At the r²SCAN+rVV10 level, a Hf adatom on Pt(111) (remark: the program warned about an electronic state) shows a nearest Pt neighbor distance at the minimum-energy binding site of 2.44 Å, a had at the global-minimum site (zero at the clean surface's outermost atom) of 1.80 Å, a q_Bader at the most stable adsorption site of 1.63 e, a magnitude of the adatom's Hirshfeld magnetic moment (spin only) at the lowest-energy site of 0.00 μ_B and an energy in the hcp hollow less that in the fcc hollow of -0.061 eV.